* C14H17F2NO4 (P-1): r2SCAN+rVV10 energy separation between the two highest valence bands 0.00 eV
* Na3AcBi2S6 (C2/m, monoclinic): r2SCAN+rVV10 atomic volume 24.6 A^3/atom
* CaPd4Si12 (Im-3, cubic): r2SCAN Fermi-level density of states 0.46 per eV per atom
* La3Co2Ge7 (Cmmm, orthorhombic): r2SCAN La 5d partial density of states at the Fermi level per eV per La atom 0.43, La 4f partial density of states at the Fermi level per eV per La atom 0.11, Co 3d partial density of states at the Fermi level per eV per Co atom 1.13, Ge 4s partial density of states at the Fermi level per eV per Ge atom 0.046, Ge 4p partial density of states at the Fermi level per eV per Ge atom 0.32
* η′-Cu6Sn5: r2SCAN ε2 at 3 eV excluding the intraband (Drude) term 8.8, ε2 at 5 eV excluding the intraband (Drude) term 6.1
* CsK2CeF6 (R3): r2SCAN+U width of the fully spin-polarized energy window below the VBM 4.58 eV, spin splitting between the conduction band edges 0.11 eV
* ErTiSi (P4/nmm, tetragonal): r2SCAN bulk modulus B0 98 GPa
* HgS2O6F2 (P-3): r2SCAN + SOC spin splitting ΔEVB 0.00 meV, valence-band spin-splitting coefficient α 0.00 eV Å, spin-splitting energy ΔE (CB) 0.00 meV, conduction-band spin-splitting constant α 0.00 eV Å
* rhombohedral perovskite caesium germanium chloride: r2SCAN+rVV10 chlorine 3p band centre (filled states only, valence band top at zero) -3.69 eV
* Pd9InBi2 (P4/mmm): r2SCAN plasma frequency ωp 2.78 eV, root-mean-square Fermi velocity 3.97 ×10⁵ m/s, λ × ρ0 27.8 ×10⁻¹⁶ Ω m², ωp,min 2.17 eV, largest intraband plasma frequency 3.04 eV, ρλ product along the best axis 23.2 ×10⁻¹⁶ Ω m²
* InGa2Se4 (P-42m): r2SCAN+rVV10 ε2 at 0.5 eV excluding the intraband (Drude) term 4.7, ε2 at 0.75 eV excluding the intraband (Drude) term 4.3, ε2 at 1 eV excluding the intraband (Drude) term 1.1, ε2 at 1.25 eV excluding the intraband (Drude) term 0.29, ε2 at 1.5 eV excluding the intraband (Drude) term 1.3, ε2 at 2 eV excluding the intraband (Drude) term 0.53
* MoGa2 (Cmcm, orthorhombic): r2SCAN principal component of the electric field gradient at the molybdenum site 5.75 ×10²¹ V/m², η of the EFG at Mo 0.81, abs(CQ) for Mo 3.06 MHz, highest Mo NQR frequency 0.835 MHz